Calculated properties

Compound & Symmetry & Theory & Magnetization M [μB/atom] \\
\hline
SnNiTe$_{3}$ & P-1 & r²SCAN+rVV10 & 0.00 \\